According to r2SCAN+rVV10, monoclinic TiOCl₃ (P2₁) has a mean Ti Bader volume of 8.1 Å3, a mean O Bader volume of 13.6 Å3 and a mean Cl Bader volume of 31.4 Å3.
At the r²SCAN level, rhombohedral In₄ZnPd₂ (R3̄m) shows a mean Pd Bader volume of 21.7 Å3, a mean Zn Bader volume of 17.4 Å3 and a mean In Bader volume of 22.2 Å3.
At the r²SCAN level, tetragonal Fe₂YSi₂B (P4/mmm) shows a mean Y Bader volume of 14.2 Å3, a mean Fe Bader volume of 11.5 Å3, a mean Si Bader volume of 17.1 Å3 and a mean B Bader volume of 9.6 Å3.
According to r2SCAN+rVV10, CsNaLaCl5 (C2/c) has a mean Cs Bader volume of 39.8 Å3, a mean Na Bader volume of 10.4 Å3, a mean La Bader volume of 20.8 Å3 and a mean Cl Bader volume of 38.4 Å3.
At the r²SCAN level, monoclinic V₂Hf₂C₃ (C2/m) shows a mean Hf Bader volume of 12.9 Å3, a mean V Bader volume of 10.5 Å3 and a mean C Bader volume of 12.6 Å3.
At the r²SCAN level, Sc7GaS5 (Cmcm) shows a mean Sc Bader volume of 12.2 Å3, a mean Ga Bader volume of 34.3 Å3 and a mean S Bader volume of 24.6 Å3.
At the r2SCAN+rVV10 level, monoclinic PtK₂Br₆ (C2/m) shows a mean K Bader volume of 21.9 Å3, a mean Pt Bader volume of 16.0 Å3 and a mean Br Bader volume of 34.4 Å3.
According to r²SCAN, tetragonal Ni₁₂P₅ has a mean Ni Bader volume of 10.0 Å3 and a mean P Bader volume of 12.7 Å3.
According to r2SCAN+rVV10, TlSe-type In₀.₅Ga₀.₅Se (I4/mcm) has a mean In Bader volume of 25.4 Å3, a mean Ga Bader volume of 13.7 Å3 and a mean Se Bader volume of 30.6 Å3.
At the r2SCAN+rVV10 level, orthorhombic KF·2H₂O (Pmc2₁) shows a mean K Bader volume of 20.4 Å3, a mean O Bader volume of 21.4 Å3, a mean H Bader volume of 1.8 Å3 and a mean F Bader volume of 16.3 Å3.
At the r²SCAN level, tetragonal PdNiGe (P4/nmm) shows a mean Ni Bader volume of 11.0 Å3, a mean Pd Bader volume of 16.5 Å3 and a mean Ge Bader volume of 13.0 Å3.
According to r2SCAN+rVV10, SbBrF8 (Pcca) has a mean Sb Bader volume of 8.2 Å3, a mean Br Bader volume of 16.9 Å3 and a mean F Bader volume of 15.4 Å3.
According to r²SCAN, Sc2Ru4Al3 (P-3m1) has a mean Sc Bader volume of 9.5 Å3, a mean Ru Bader volume of 22.7 Å3 and a mean Al Bader volume of 8.6 Å3.
According to r2SCAN+rVV10, tetragonal AuCs₄ICl₂ (I4/mmm) has a mean Cs Bader volume of 40.9 Å3, a mean Au Bader volume of 50.0 Å3, a mean I Bader volume of 57.3 Å3 and a mean Cl Bader volume of 43.7 Å3.
According to r²SCAN, cubic PtRuHfMg (F4̄3m) has a mean Mg Bader volume of 5.1 Å3, a mean Hf Bader volume of 12.5 Å3, a mean Ru Bader volume of 21.7 Å3 and a mean Pt Bader volume of 25.4 Å3.
At the r²SCAN level, rhombohedral SrLiB₉O₁₅ (R3c) shows a mean Li Bader volume of 3.4 Å3, a mean Sr Bader volume of 18.4 Å3, a mean B Bader volume of 1.5 Å3 and a mean O Bader volume of 16.4 Å3.